Simulation summary

Within r2SCAN, niobium indium silicide (Nb₆InSi) (No. 200) is found to have an occupation n_4d per Nb atom of 4.3, a band center ε_4d − EF of occupied Nb states of -1.86 eV, an occupation n_5s per In atom of 1.0, a band center ε_5s − EF of occupied In states of -6.67 eV, an occupation n_5p per In atom of 2.3 and a band center ε_5p − EF of occupied In states of -2.63 eV. Within r2SCAN, the Ba-Pt-Ag compound BaPtAg₂ (No. 160) is found to have an occupation n_5p per Ba atom of 6.0, a band center ε_5p − EF of occupied Ba states of -13.87 eV, an occupation n_5d per Pt atom of 9.4, a band center ε_5d − EF of occupied Pt states of -2.34 eV, an occupation n_4d per Ag atom of 9.9 and a band center ε_4d − EF of occupied Ag states of -4.73 eV. Within r2SCAN, hafnium niobium arsenide (HfNbAs) (No. 62) is found to have an occupation n_5d per Hf atom of 3.1, a band center ε_5d − EF of occupied Hf states of -2.78 eV, an occupation n_4d per Nb atom of 4.4, a band center ε_4d − EF of occupied Nb states of -2.62 eV, an occupation n_4s per As atom of 1.4 and a band center ε_4s − EF of occupied As states of -12.67 eV. sodium thallium tungsten oxide (NaTl₃W₂O₈) (No. 164) was studied in r2SCAN, where its occupation n_2p per O atom equals 4.8 and its centre of gravity of the occupied O 2p states with respect to the top of the valence band equals -2.35 eV.